First-principles data

compound, space group, system, functional, volume [Å³/atom]
Na2TiO3, C2/c, -, hybrid DFT (HSE06), 13.3
Lu4SrO7, Cm, -, DFT (r2SCAN), 13.5
ZrCaAsN, P4/nmm, -, DFT (r2SCAN), 21.2
NiFeKP2, P4/nmm, -, DFT (r2SCAN), 19.0
Al2OsNi, P4/mmm, no spin, DFT (r2SCAN), 12.7
Be3CoTc2, P6_3/mmc, -, DFT (r2SCAN), 10.0
Cs2NaSbBr6, Fm-3m, -, DFT (r2SCAN), 36.8
Zn3Mg2Si, P6_3/mmc, -, DFT (r2SCAN), 16.3
AlHf3C2 MAX phase, -, -, DFT (r2SCAN), 15.2
PaScBa2O6, Fm-3m, -, DFT-PBE, 15.9
CoRhIr2, P4/mmm, -, DFT (r2SCAN), 13.3
SnNaAs, P6_3mc, -, DFT (r2SCAN), 27.7